DFT results

Calculations on N out-diffusion at Si-terminated NbSi$_2$(10$\bar{1}$2) (1.0 N atoms/nm², from its most stable site up to 2.15 Å deep to that on the surface) with rev-vdW-DF2 + harmonic transition-state theory (remark: not checked against measurements) yield a log₁₀(k/s⁻¹) at 200 °C of 7.4, a log₁₀(k/s⁻¹) at 300 °C of 8.4 and a log₁₀(k/s⁻¹) at 400 °C of 9.1.

With HSE06 on r2SCAN geometries, we obtain for an O atom (bonded to 2 In and 1 Zn; 2.70 Å from the defect) at an O vacancy holding one H (charge -1; as H on metal; the missing O was bonded to 3 In and 1 Zn; nearest metals In at 1.6 Å, In at 2.0 Å, Zn at 2.3 Å, In at 2.7 Å and In at 3.6 Å) in amorphous In-Zn oxide (In:Zn = 1:3) (remark: such values missed their lab check; a learned potential made the glass; it may ionize in a larger cell; metals trap two of the electrons, and in HSE06 such forms are almost never as stable as charge +1; the sign means little, as η is near 1) a ¹⁷O quadrupolar coupling constant C_Q of 3.14 MHz.

With GGA-PBEsol, we obtain for a single Bi adatom on Si(111) with one CH$_3$ on each top Si atom (unreacted with the surface) (remark: the same calculation in r2SCAN+rVV10 missed its lab check) an adatom binding energy E$_b$, free-atom reference (positive = bound) of 0.05 eV.

With HSE06 hybrid DFT, we obtain for Zn on Al's site next to Zr on Al's site in wurtzite AlN (space group P63mc) (charge -1, spin 1/2, about Cs symmetry, nucleus: Al with 4 N at 1.84 to 1.90 Å, 3.26 Å from the atom with the most spin, mean of 2 alike) (remark: the sign means little, as η is near 1) a quadrupole coupling constant C$_Q$(²⁷Al) of 2.86 MHz and a η of 0.94.

With RPBE, we obtain for a 5-atom Fe cluster on bare RuAl(110) (lowest form found, unreacted with the surface) (remark: the same calculation in r2SCAN+rVV10 missed its lab check; its magnetic state differs between methods) a cluster binding energy per atom vs. separated adatoms on the surface (positive = bound) of 0.20 eV, an energy to remove one atom from the cluster as an isolated adatom of 0.39 eV, an energy per atom above the bulk-metal reference of 0.50 eV, an average binding energy per atom of the supported cluster, free-atom reference (positive = bound) of 3.77 eV and a fragmentation energy into adsorbed clusters of 3 and 2 atoms of 0.68 eV.

With harmonic transition-state theory on RPBE//rev-vdW-DF2, we obtain for the reaction Si3H8* → SiH3SiH2* + SiH3* on Si-terminated tetragonal MoSi2(112) precovered with 3.6 (Cp) per nm² (1.65 nm² cell) (remark: the barrier may be too high, as the path starts above the reactants' lowest state; the layer rearranges into a higher form than its reference, and a lower one may exist; the search may have missed a lower arrangement of the layer; the reactant is unbound in this method, so this means little) a log10 k$_{fwd}$ (s⁻¹) at 200 °C of -15.7, a log10 k$_{fwd}$ (s⁻¹) at 300 °C of -11.0 and a log10 k$_{fwd}$ (s⁻¹) at 400 °C of -7.7.

With DD-RSH-CAM, we obtain for Re on Si's site in α-Si3N4 (space group P31c) (on the 6c site with 4 N neighbours at a mean 1.74 Å) a nearest-neighbour distance d$_{NN}$ of Re (neighbour: N), charge -4 of 1.79 angstrom, a Δr(Re) from the lattice site, q = -4 of 1.03 angstrom and a Δr(Re) from the lattice site, q = -5 of 0.92 angstrom.

With r2SCAN ΔSCF on HSE06 geometries, we obtain for a Si atom (bonded to 3 N at 1.72 to 1.79 Å and 1 Si at 2.29 Å; bonded to the added Si; 6.2 Å into the amorphous Si3N4 from the interface) at interstitial Si (charge -2; 5.8 Å into the amorphous Si3N4 from the interface) in a stack of Si$_3$N$_4$ with an overlayer of SiO$_2$ (remark: atoms' shifts narrowly missed their lab check; one small model of the interface; includes a wider rearrangement of the stack; a bond of the stack has broken; the frozen core made Si's shifts 12% too large in test molecules) a Si 2p core-level shift with respect to the mean binding energy in the interior of a-Si$_3$N$_4$ without the defect of -1.67 eV.

With harmonic transition-state theory on r2SCAN+rVV10//rev-vdW-DF2, we obtain for the elementary step HCHO* → HCO* + H* on EtCp-covered Ru(0001) (1.9 EtCp nm⁻²) (1.59 nm² cell) (remark: the same calculation in rev-vdW-DF2 missed its lab check on clean surfaces' barriers) a log10 k$_{fwd}$ (s⁻¹) at 200 °C of 12.6, a log10 k$_{fwd}$ (s⁻¹) at 300 °C of 12.7 and a log10 k$_{fwd}$ (s⁻¹) at 400 °C of 12.8.

Calculations on gaseous Rh(OH)Cl2 with ωB97M-V//ωB97X-D3(BJ) (remark: a ground state's spin is unsure) yield a ΔE(singlet → triplet) of 9.9 kJ/mol.

With HSE06 hybrid DFT, we obtain for interstitial Ta in alpha-Al2O3 (space group R-3c) (charge +2, spin 1/2, about Ci symmetry, nucleus: Ta with 6 O at 2.08 to 2.11 Å and 2 Al at 2.33 Å, part of the defect and with the most spin) (remark: transition-metal guests' couplings missed their lab check; this charge is never the stable one; much of the isotropic part may be the PAW potential's error; the PAW potential made test molecules' isotropic parts too large; the orbital term is left out, and may be large; the isotropic part lacks core polarization; in a test radical the isotropic part was over 25% off the all-electron value) a tantalum-181 hyperfine A-tensor principal value closest to zero of -443 MHz, an A(¹⁸¹Ta) principal component (intermediate in magnitude) of -479 MHz and a ¹⁸¹Ta hyperfine tensor principal value of largest magnitude of -650 MHz.

With LAK on r2SCAN geometries, we obtain for an In atom (bonded to 5 O; 3.45 Å from the defect) at an O vacancy (charge +2; the missing O was bonded to 1 In and 2 Ga; nearest metals In at 2.3 Å, Ga at 2.3 Å, Ga at 2.4 Å, In at 2.9 Å and In at 3.4 Å) in In-Ga-Zn oxide (amorphous, 3:2:1 metal atomic ratio) (remark: such values missed their lab check, which had only other elements; a learned potential made the glass; includes a lasting rearrangement of the glass) a C_Q(¹¹⁵In) of 217 MHz.

With r2SCAN on HSE06 geometries, we obtain for the lanthanum–chlorine complex (La$_{Zr}$–Cl$_{O}$) in m-ZrO$_2$ (charge +1, spin 1/2, on the O site with 3 Zr at a mean 2.09 Å, about C1 symmetry, nucleus: La with 6 O at 2.25 to 2.46 Å and 1 Cl at 2.84 Å, part of the defect, 3.75 Å from the atom with the most spin) (remark: this charge is never the stable one) a spin-up minus spin-down electron count in the atom's Voronoi cell of -0.001 electrons.

With HSE06 + one-dimensional multiphonon theory, we obtain for B on Ga's site next to a vacancy of N in wurtzite GaN (space group P63mc) (net spin 1 μB at charge +2 and 0 μB at charge +1, in a metastable form at charge +1) (remark: one charge is never the lowest (negative U); other routes probably dominate; such values missed their lab check badly, and real capture can be far faster) a σ$_n$(T = 300 K) for direct multiphonon capture of an electron at a defect of charge +2 of 5.1e-19 cm², a σ$_n$(T = 150 K) for direct multiphonon capture of an electron at a defect of charge +2 of 2.2e-20 cm², a σ$_n$(T = 450 K) for direct multiphonon capture of an electron at a defect of charge +2 of 6.9e-18 cm², a nonradiative electron capture coefficient at 300 K, direct multiphonon emission, for a center initially in charge state +2 of 1.3e-11 cm³/s and an apparent activation energy for thermally activated electron capture, from σ$_n$(T) near 300 K, capture at charge +2 of 0.15 eV.

Calculations on a Si dangling bond (backed by two O and one Si) with B in place of the Si near the interface of SiO2 on Si(001) (model 2) (0.9 Å into the amorphous SiO2 from interface 1) with HISS (remark: one site in one model; the defect moves or rebonds away from this site; not checked against measurements) yield a passivation reaction energy (negative if exothermic) exchanging atoms with α-rhombohedral B and Si (Fermi level at mid-gap of Si) of 0.58 eV.

Calculations on the reaction SiH3N(CH3)2* → N(CH3)2* + SiH3* on Si-terminated MnP-type RhSi(011) (axes b < a < c) precovered with 3.8 N(CH3)2 per nm² (1.58 nm² cell) with harmonic transition-state theory on rev-vdW-DF2 (remark: this method missed its lab check on clean surfaces' barriers; an adsorbed state may be short-lived; it may split as it lands; the layer rearranges into a higher form than its reference, and a lower one may exist; only an estimate, as no saddle converged; may be too fast, as any rise to the separated fragments isn't counted) yield a log10 k$_{fwd}$ (s⁻¹) at 200 °C of 8.1, a log10 k$_{fwd}$ (s⁻¹) at 300 °C of 8.5 and a log10 k$_{fwd}$ (s⁻¹) at 400 °C of 8.9.

Calculations on the reaction SiCl4* → SiCl3* + Cl* on Si-terminated TaSi2(10-12) precovered with 11.8 Si per nm² (1.53 nm² cell) with RPBE//rev-vdW-DF2 (remark: DFT didn't follow the whole path; it binds differently on the clean surface) yield a ΔE$_a$,app (covered − clean), with gas-phase reference states of -0.09 eV.

Calculations on SrZrO$_3$ (perovskite, 8 f.u. cell, 6 Sn in place of Zr) (one quasi-random cell, stress-free, space group P21/m, pseudocubic axes a ≤ b ≤ c, single domain at 0 K and fixed strain) with DFT-LDA (remark: the same calculation in r2SCAN+rVV10 missed its lab check) yield a minimum principal static relative permittivity of 16.7, a middle principal value of the diagonalised static permittivity tensor of 18.8 and a largest eigenvalue of the static dielectric tensor of 19.8.

Calculations on gaseous NbCl4(OSiMe3) (name: tetrachloro(trimethylsiloxo)niobium) with r2SCAN-D4//ωB97X-D3(BJ) (remark: not checked against measurements) yield a vertical ionization potential of 9.66 eV, an adiabatic ionization energy of 9.26 eV, an electron affinity at the fixed neutral geometry of 2.10 eV, an adiabatic electron affinity of 2.57 eV and a vertical detachment energy of the anion of 2.77 eV.

With ωB97X-D3(BJ), we obtain for the reactant complex of the gas-phase protolysis Ti(N(CH3)2)2Cl2 + N2H4 → Ti(N(CH3)2)(NH2NH)Cl2 + HN(CH3)2 (singlet) a H-N bond distance (bond that forms during the reaction) of 3.10 angstrom and a Mayer bond index of the H-N bond that the reaction creates of 0.00.

Calculations on a Ga vacancy near the interface of SiO2 on the polar faces of GaN (1.2 Å into the GaN from interface 2, the N face, (000-1), of GaN against SiO2, at a site bonded to 4 N) with HSE06 hybrid DFT (remark: one site in one model) yield a total spin magnetization in charge state +3 of 0.00 μ_B and a nearest N–N spacing across the vacancy for q = +3 of 1.26 angstrom.

Calculations on the band of the symmetric Si-C stretch of CH3 bonded to Si (one mode per cell) at the reacting site after the step SiMe3(NMe2) → SiMe3* + NMe2* on Mo(110), with half a layer of O in threefold hollows (2×1) (1.1 nm² cell) with rev-vdW-DF2 (remark: such values missed their lab check in r2SCAN+rVV10; the product may have lower forms) yield a harmonic vibrational wavenumber ν̃ of 606 1/cm.

Calculations on the gas-phase dissociation Pt(MeCp)Me2(NH2) → Pt(MeCp)Me2 + NH2 with PBE0-D3(BJ)//ωB97X-D3(BJ) (remark: not checked against measurements) yield a bond dissociation energy at 0 K of 2.07 eV.

With HSE06 hybrid DFT, we obtain for V_Ge near the interface of SiO$_2$ on strain-relaxed Si$_{0.25}$Ge$_{0.75}$(001) (4.7 Å into the Si0.25Ge0.75 from interface 2, at a site bonded to 3 Ge + 1 Si) (remark: one site in one model; one charge is only metastable; includes a wider rearrangement of the stack; not converged with the cell's size; this method missed its lab check) a vertical CTL from q = -3 to q = -4 with respect to the Si$_{0.25}$Ge$_{0.75}$ VBM of 1.36 eV, a lattice relaxation energy following the vertical -3 → -4 transition of 0.18 eV, a vertical CTL from q = -4 to q = -3 with respect to the Si$_{0.25}$Ge$_{0.75}$ VBM of 1.07 eV, a lattice relaxation energy following the vertical -4 → -3 transition of 0.11 eV and a configuration-coordinate difference ΔQ between the -3 and -4 charge states of 3.3 amu^½ Å.